Calculated properties

* Ti11MoRe2Os2B16 (#25), partner: Cu(111): r2SCAN meta-GGA r2SCAN work of adhesion to Cu(111) 3.37 J/m2
* LiTa6C6F2 (#115): r2SCAN meta-GGA r2SCAN work of adhesion to Cu(111) 0.18 J/m2